formula	space group	case	theory	density of states within about 0.2 eV of the Fermi level [states/eV per atom]
VNb₂N₃	R32, rhombohedral	ε_[1-100] = +1.6%, uniaxial	WC	0.148